Computed values

crystal & space group & system & method & remark & result \\
\hline
lead disulfide & Pa-3 & - & r²SCAN+rVV10 & has imaginary modes; without LO-TO splitting & highest-frequency Γ mode without LO–TO splitting 489 cm⁻¹ \\
MgCdSi2P4 & I-4 & - & r2SCAN meta-GGA & - & rms displacement of P along c at 298 K 0.091 Å; root mean square atomic displacement (P, ⊥ c, 298 K) 0.085 Å \\
Sr6Se5 & C2/m & - & r²SCAN + spin-orbit coupling & The undoped crystal's own electrons and holes change the coefficient by 10 μV/K or more up to 10¹⁸ per cm³ at 300 K, up to 10²⁰ at 600 K and up to 10²⁰ at 900 K, and the second set's often at heavier doping and lower temperature too. Those values, of which some even have their sign reversed, hang on the gap, and on giving electrons and holes the same relaxation time. r2SCAN usually makes a gap too narrow. HSE06 gives these bands a gap of 0.71 eV & intrinsic conductivity normalised by the scattering time τ along the axis of highest σ at 300 K 0.0022 ×10¹⁸ per Ω m s; intrinsic conductivity normalised by the scattering time τ along the axis of highest σ at 600 K 0.34 ×10¹⁸ per Ω m s; intrinsic conductivity normalised by the scattering time τ along the axis of highest σ at 900 K 2.0 ×10¹⁸ per Ω m s; undoped σ/τ along the second-best conducting axis at 300 K 0.0020 ×10¹⁸ per Ω m s; undoped σ/τ along the second-best conducting axis at 600 K 0.32 ×10¹⁸ per Ω m s; undoped σ/τ along the second-best conducting axis at 900 K 1.9 ×10¹⁸ per Ω m s \\
Zr5Ti7O24 & P2 & - & r2SCAN meta-GGA & - & static relative permittivity 61.8 \\
RbSH & P21/m & holes & r²SCAN + spin-orbit coupling & - & Seebeck coefficient at 300 K and a carrier concentration of 1e+18 cm⁻³ 584 μV K⁻¹; Seebeck coefficient at 300 K and a carrier concentration of 1e+19 cm⁻³ 389 μV K⁻¹; Seebeck coefficient at 300 K and a carrier concentration of 1e+20 cm⁻³ 214 μV K⁻¹; Seebeck coefficient at 300 K and a carrier concentration of 1e+21 cm⁻³ 92 μV K⁻¹ \\
NaAu2 & Fd-3m & - & PBEsol + spin-orbit coupling & - & resistivity temperature coefficient α at 300 K 0.34 % per K; specific electrical resistance at 77 K 2.0 micro-ohm cm; 8 nm wire resistivity at 300 K along the best of three axes 32 micro-ohm cm; 300 K current-weighted mean free path of conduction electrons 18 nm; Drude relaxation time at 300 K 18 fs; κ_el at 300 K from the Wiedemann–Franz relation 80 W/m-K \\
elemental phosphorus & P-3m1 & p-type carriers & r²SCAN + spin-orbit coupling & The undoped crystal's own electrons and holes change the coefficient by 10 μV/K or more up to 10¹⁹ per cm³ at 600 K and up to 10²⁰ at 900 K, and the second set's often at heavier doping and lower temperature too. Those values, of which some even have their sign reversed, hang on the gap, and on giving electrons and holes the same relaxation time. r2SCAN usually makes a gap too narrow. HSE06 gives these bands a gap of 0.81 eV & Seebeck coefficient at 300 K and a carrier concentration of 1e+18 cm⁻³ 548 μV K⁻¹; Seebeck coefficient at 300 K and a carrier concentration of 1e+19 cm⁻³ 359 μV K⁻¹; Seebeck coefficient at 300 K and a carrier concentration of 1e+20 cm⁻³ 165 μV K⁻¹; Seebeck coefficient at 300 K and a carrier concentration of 1e+21 cm⁻³ 31 μV K⁻¹ \\
Ag2MgInF7 & Imma & - & r2SCAN meta-GGA & - & pressure derivative of the highest mode frequency 8.6 cm-1/GPa; mode Grüneisen parameter γ of the highest optical phonon 1.10; minimum Grüneisen coefficient of vibrational modes with wavenumbers of at least 50 cm-1 -1.9; B_0 72 GPa \\
K2Se2 & P-62m & - & r²SCAN and r²SCAN+rVV10 & signs depend on the cell's orientation & lattice contribution to the linear electro-optic coefficient r11 -0.10 pm/V \\
LiP5 & Pna2_1 & p-type carriers & r²SCAN + spin-orbit coupling & - & (PF/τ)_max (300 K) 12 ×10¹⁰ W/(m K² s); (PF/τ)_max (600 K) 24 ×10¹⁰ W/(m K² s); (PF/τ)_max (900 K) 33 ×10¹⁰ W/(m K² s) \\
Bi3Al5S12 & Ia-3d & - & r2SCAN meta-GGA & - & calculated lowest direct energy gap with spin–orbit effects 1.83 eV \\
MgIn2HfO6 & R3 & at 300 K & r2SCAN meta-GGA & - & median mean free path of heat-carrying phonons 94 nm; median group velocity of heat-carrying phonons 3.1 km s⁻¹; median τ_ph (heat carriers) 24 ps \\
Ca7NbSi4O17F & Pc & - & r2SCAN meta-GGA & - & electronic part of the relative permittivity (ε_el) 2.99; ionic contribution to the dielectric constant 8.37; refraction index 1.73; refractive index anisotropy (Δn) 0.018; normal-incidence reflectance below the band gap 0.071; optical polarizability 37.3 Å³ per formula unit \\
Nd2Cu2Cd & Cmmm & - & r2SCAN meta-GGA & - & pressure derivative of the highest mode frequency 3.3 cm-1/GPa; mode Grüneisen parameter γ of the highest optical phonon 1.08; minimum Grüneisen coefficient of vibrational modes with wavenumbers of at least 50 cm-1 1.08; B_0 60 GPa \\
Rb2PtSe2 & Immm & at 600 kelvin & r²SCAN+rVV10 & - & frequency below which phonons contribute 50% of κ_L 40 cm⁻¹; frequency below which phonons contribute 90% of κ_L 94 cm⁻¹ \\
Ba3(AsO4)2 & R-3m & - & HSE06 hybrid DFT & - & electronic part of the relative permittivity (ε_el) 3.18; refraction index 1.78; refractive index anisotropy (Δn) 0.018; normal-incidence reflectance below the band gap 0.079; optical polarizability 20.6 Å³ per formula unit \\
indium mononitride & - & p-type carriers & r²SCAN + spin-orbit coupling & The undoped crystal's own electrons and holes change the coefficient by 10 μV/K or more up to 10¹⁹ per cm³ at 300 K, up to 10²⁰ at 600 K and up to 10²⁰ at 900 K, and the second set's often at heavier doping and lower temperature too. Those values, of which some even have their sign reversed, hang on the gap, and on giving electrons and holes the same relaxation time. r2SCAN usually makes a gap too narrow. HSE06 gives these bands a gap of 0.68 eV & (PF/τ)_max (300 K) 12 ×10¹⁰ W/(m K² s); (PF/τ)_max (600 K) 34 ×10¹⁰ W/(m K² s); (PF/τ)_max (900 K) 57 ×10¹⁰ W/(m K² s) \\
ordered MgTe0.75S0.25 & Pmm2 & p-type carriers & r²SCAN + spin-orbit coupling & - & Seebeck coefficient at 600 K and a carrier concentration of 1e+18 cm⁻³ 608 μV K⁻¹; Seebeck coefficient at 600 K and a carrier concentration of 1e+19 cm⁻³ 409 μV K⁻¹; Seebeck coefficient at 600 K and a carrier concentration of 1e+20 cm⁻³ 212 μV K⁻¹; Seebeck coefficient at 600 K and a carrier concentration of 1e+21 cm⁻³ 58 μV K⁻¹ \\
Rb2ThF6 & P-62m & - & r2SCAN meta-GGA & - & maximum squared thickness-shear coupling factor 4.5 %; thin-film piezo coefficient e31f (max.) 0.31 C/m2; (e_31,f²/ε)_max 1.8 GPa \\
Cs2TlFeF6 & Fm-3m & - & r²SCAN+U & - & atomic volume 19.6 Å³/atom \\
alpha-titanium nitride bromide & - & - & r²SCAN+rVV10 & - & rms vibrational amplitude of Ti in the a direction at 298 K 0.070 Å; RMS atomic displacement (Ti, b axis, 298 K) 0.067 Å; rms displacement of Ti along c at 298 K 0.101 Å; rms vibrational amplitude of N in the a direction at 298 K 0.070 Å; RMS atomic displacement (N, b axis, 298 K) 0.062 Å; rms displacement of N along c at 298 K 0.111 Å \\
cubic Laves phase LaIr2 & - & - & r2SCAN meta-GGA & without LO-TO splitting & highest-frequency Γ mode without LO–TO splitting 188 cm⁻¹ \\
Cd4OF6 & P4_2/nmc & - & r2SCAN meta-GGA & - & electronic part of the relative permittivity (ε_el) 2.91; ionic contribution to the dielectric constant 5.54; refraction index 1.70; refractive index anisotropy (Δn) 0.018; normal-incidence reflectance below the band gap 0.068; optical polarizability 14.1 Å³ per formula unit \\
Sm3CuSiS7 & P6_3 & - & r2SCAN meta-GGA & - & maximum squared thickness-shear coupling factor 6.9 %; thin-film piezo coefficient e31f (max.) 0.86 C/m2; (e_31,f²/ε)_max 5.0 GPa \\